Computed values

Calculations on a neutral Pd-on-Rh antisite (site 2 of 3) in Y6Rh5Pd (Cmmm, orthorhombic) (36-atom cell) with r²SCAN yield a DOS near EF (about ±0.4 eV) of 0.474 states/eV per atom. With MS-B86bl, we obtain for NiCu3Al (Cm, monoclinic) a DOS near EF (about ±0.4 eV) of 0.551 states/eV per atom, a spin polarization near EF of -22.25 % and a largest single-site spin moment (m_max) of 0.377 Bohr magnetons. With r2SCAN+SOC, we obtain for a substitutional Li impurity at the Ag site in AgAl7 (Fm-3m, cubic) (1 in 4) a DOS near EF (about ±0.4 eV) of 0.334 states/eV per atom. With GGA-PBEsol, we obtain for HfTi5N5 (C2/m) a DOS near EF (about ±0.4 eV) of 0.464 states/eV per atom, an arithmetic mean of the Voigt and Reuss shear moduli of 147.8 GPa, a VRH-averaged elastic modulus E of 370.5 GPa and a Poisson's ratio (Voigt–Reuss–Hill average) of 0.254. Calculations on a substitutional S impurity at the Br site in ZrIBr2 (Cmcm, orthorhombic) (1 in 16) with rVV10 yield a DOS near EF (about ±0.4 eV) of 0.457 states/eV per atom. With r²SCAN, we obtain for V4Mo5 (C2/m, monoclinic) a DOS near EF (about ±0.4 eV) of 0.675 states/eV per atom. Calculations on a neutral H interstitial defect in cubic Yb4As3 (28-atom cell) with r²SCAN yield a DOS near EF (about ±0.4 eV) of 0.544 states/eV per atom. With HSE12s, we obtain for Pb substituting for Mo (next to 8 Mo and 4 Ru) in Mo5Ru8Co (Cm) (1 in 15) a DOS near EF (about ±0.4 eV) of 0.735 states/eV per atom.